Computed values

r2SCAN with the gap of HSE06, with independent particles run on Y2Ag7O2IBr7Cl (space group I4mm) finished: thin-film extinction coefficient (k) at λ = 193 nm = 1.08, refractive index n of the film at 193 nm = 2.10